[r²SCAN+rVV10] MnBrCl [Pmmn, orthorhombic], (1 0 1)-oriented surface: surface energy = 0.21 J/m^2
[HSE06 hybrid DFT] tantalum dioxychloride (TaO2Cl) [Cmcm, orthorhombic]: volume per atom = 19.7 Å³/atom
[r2SCAN meta-GGA] intermetallic MnIr2 [Cm, monoclinic]: ΔE_f = -0.28 eV/atom
[r²SCAN+rVV10] Ag15InSn7TcSe8S16 [P1]: magnetic moment per atom = 0.00 μ_B/atom
[r2SCAN meta-GGA] LaAcCoAlO6 [P42/mmc], (102) surface, no spin: surface energy = 1.77 J/m^2
[r2SCAN meta-GGA] GdPaZr6O16 [P1] (remark: the magnetic order is undecided): maximum local magnetic moment = 6.82 μ_B, spontaneous magnetization = 0.27 T, FM stabilisation energy against the most favourable competing order = 0.0 meV per magnetic atom
[DFT-LDA] intermetallic Pd5Hg [Cm, monoclinic]: shear modulus G = 50 GPa, E-modulus = 139 GPa
[r2SCAN meta-GGA] Ga2MgGeN4 [I-42m, tetragonal]: volumetric mass density = 5.25 g/cm^3, ΔE vs. competing phases = 23 meV per atom, cohesive energy per atom = 4.45 eV/atom